formula, system, method, remark, initial-state O 1s binding-energy shift (relative to its element's mean in the defect-free film) [eV], initial-state O 1s binding-energy shift (relative to the same atom without the defect) [eV]
In2O3 in the amorphous state, "O atom (bonded to 3 In; 3.40 Å from the defect) at an O vacancy with one H 3.3 Å away (charge -1; as H on metal; the missing O was bonded to 3 In; the metals nearest to the vacant site are In at 1.4 Å, In at 1.9 Å, In at 2.3 Å, In at 3.1 Å and In at 3.8 Å)", DFT-r2SCAN, "not checked against measurements; a learned potential made the glass; metals trap two of the electrons, and in HSE06 such forms are almost never as stable as charge +1; without the cell's charged background, about 0.2 eV higher per unit of positive charge; with the core hole its sign may differ", -0.19, -0.09
amorphous In-Zn-O with In:Zn = 1:3, "O atom (bonded to 1 In and 3 Zn; to 1 In and 2 Zn without the defect; 2.77 Å from the defect) at an O vacancy holding one H (charge -1; as H on metal; the missing O was bonded to 1 In and 3 Zn; nearest metals Zn at 1.9 Å, Zn at 2.1 Å, Zn at 2.1 Å, In at 2.2 Å and Zn at 3.1 Å)", DFT-r2SCAN, "not checked against measurements; a learned potential made the glass; it may ionize in a larger cell; metals trap two of the electrons, and in HSE06 such forms are almost never as stable as charge +1; without the cell's charged background, about 0.2 eV higher per unit of positive charge; with the core hole its sign may differ", 0.09, 0.58